PuLa6O12 (space group R-3) / DFT-r2SCAN / local magnetic moment on Pu 2.09 μB